Compound	Symmetry	Case	Functional	Remark	Result
Bi substituting for Ta in amorphous Ta₄N₅	-	site-averaged	DFT (r2SCAN)	not checked against measurements; a learned potential made the glass; some hops differ from the host atom's; only 2 sites gave a value; sites were chosen for an easy hop of the host's atom	energy gained on bringing a Ta vacancy from far away to a neighbouring site -0.07 eV; ΔQ relative to Ta self-diffusion (ΔEm − Eb, vacancy mechanism, Eb > 0 for attraction) 0.02 eV
zircon-type HfSiO₄	-	Si–Al defect pair (Si(Hf)–Al(Si)), -2 charge state, S = 1/2, symmetry close to C1	DD-PBE0 on HSE06 geometries	-	spin population summed over all Al atoms 0.00 electrons; spin population summed over all Hf atoms 0.01 electrons; spin population summed over all O atoms 0.35 electrons; spin population summed over all Si atoms 0.64 electrons
OsAl intermetallic	Pm3̄m, no. 221	Rh diffusion via vacancies, Al sublattice, paired with V_Al, rich limits at the elemental references or the onset of spontaneous vacancy formation, other compounds not considered	RPBE on r²SCAN geometries	the same calculation in r2SCAN missed its lab check; a lower, disordered structure isn't counted; an upper bound; diffusion in real samples may be far faster	Q with thermal equilibrium vacancies (Os-rich limit) 5.41 eV; Q with thermal equilibrium vacancies (Al-rich limit) 6.13 eV
non-crystalline MgAl₂O₄	-	one He atom, at one cell's bottleneck, in a ring of 3 Al, 1 Mg and 4 O atoms, centred 1.67 Å from the nearest atom of the undisturbed glass, closest contact He to Al 2.06 Å, at the transition state	r²SCAN+rVV10	a learned potential made the glass	Bader atomic charge Q(He) -0.06 e; displacement of the most displaced atom of the amorphous host 0.42 angstrom; strain energy of the glass network 0.39 eV
Si-O bond scission of the OSG cluster model Si(CH₃)₂(OH)-OSi(OH)₃ by aqueous HO₂⁻ (the HO₂⁻ O-O bond preserved)	-	1 M etchant, 3 more waters treated explicitly, associative channel	r²SCAN-D4/SMD//B3LYP-D4	this method missed its lab check; the change with temperature is unreliable	per-bond log10 TST rate (rate in s⁻¹) for 1 M etchant at T = 80 °C 2.6
Si₃H₈ on Si-terminated NbSi₂(101̄2) with 7.8 preadsorbed CH₃ per nm²	-	slab area 1.53 × 10⁻¹⁴ cm² per cell	optB88-vdW//rev-vdW-DF2	the same calculation in rev-vdW-DF2 missed its lab check on clean surfaces; the surface itself rearranges; it may split as it lands; an adsorbed state may be short-lived; may include a further rebuilding of the surface; it binds differently on the clean surface	coverage-induced change in adsorption energy from the clean surface (positive if weaker) 0.55 eV
α-cristobalite SiO2(101) with 4.9 single silanols per nm²	-	reaction O-VO(OiPr)2* + H → O-VO(OiPr)(OCMe2)* + H2 (hydrogen abstraction by a radical; following O-H* + VO(OiPr)3 → O-VO(OiPr)2* + iPrOH; the grafted V is bonded to one O of the surface), 1.63 nm² cell	transition-state theory on HSE06-D3(BJ)//r²SCAN+rVV10	not checked against measurements	lg(r/s⁻¹) per free surface site, gas → TS, 1 Torr, 100 °C 4.9; lg(r/s⁻¹) per free surface site, gas → TS, 1 Torr, 200 °C 5.1; lg(r/s⁻¹) per free surface site, gas → TS, 1 Torr, 300 °C 5.2; lg(r/s⁻¹) per free surface site, gas → TS, 1 Torr, 400 °C 5.2
SiH₂Cl–H bond-breaking step SiH₃Cl* → SiH₂Cl* + H* on Si-terminated Mo₃Si(110) with 3.7 N(CH₃)₂ nm⁻² preadsorbed	-	slab area 1.35 × 10⁻¹⁴ cm² per cell	r²SCAN+rVV10//rev-vdW-DF2	the same calculation in rev-vdW-DF2 missed its lab check on clean surfaces' barriers; the layer rearranges into a higher form than its reference, and a lower one may exist; the search may have missed a lower arrangement of the layer	reverse activation barrier from the separately adsorbed products 0.03 eV; ETS − E(gas-phase reactant) -1.15 eV; transition-state energy relative to that on the clean surface, both referenced to the gas phase 0.34 eV
elementary step Si₂H₆* → SiH₃SiH₂* + H* on the Si termination of tetragonal MoSi₂(112) at 6.5 nm⁻² Br precoverage	-	slab area 1.24 × 10⁻¹⁴ cm² per cell	optB88-vdW//rev-vdW-DF2	the same calculation in rev-vdW-DF2 missed its lab check on clean surfaces' barriers; the layer has a lower arrangement that the search missed; the surface itself rearranges	ETS − E(gas-phase reactant) 0.53 eV
hydroxylated β-Ga2O3(010), with 5.8 terminal OH and 5.8 bridging OH per nm²	-	recoil ejection of H from the surface, outward normal impulse on an outermost hydrogen atom bound to 1 surface oxygen atom, recoil energy 5.703 eV, one trajectory in a 1.37 nm² simulation cell at 0 K	r²SCAN molecular dynamics	-	vertical rise Δz of H at 1.79 fs 0.53 angstrom; vertical rise Δz of H at 4.55 fs 1.04 angstrom; vertical rise Δz of H at 9.21 fs 1.54 angstrom; vertical rise Δz of H at 15.95 fs 2.05 angstrom; vertical rise Δz of H at 23.96 fs 2.56 angstrom
one adsorbed Ga atom on an Au(111) substrate	-	-	transition-state theory on r²SCAN+rVV10	this method missed its lab check on barriers	per-path rate constant for hopping in the lowest-barrier direction at 25 °C 5.2e+10 s⁻¹
Si-O bond-breaking step in wet etching of SiO₂ (modeled by the Si(OH)₃-OSi(OH)₂F cluster) by liquid water	-	associative mechanism, in pure water, 3 extra water molecules treated explicitly	PBE0-D3(BJ)/SMD//B3LYP-D4	this method missed its lab check; the change with temperature is unreliable	log10 k (Eyring, per bond, k in s⁻¹, 80 °C, pure water) 0.8; log10 k (Eyring, per bond, k in s⁻¹, 160 °C, pure water) 1.1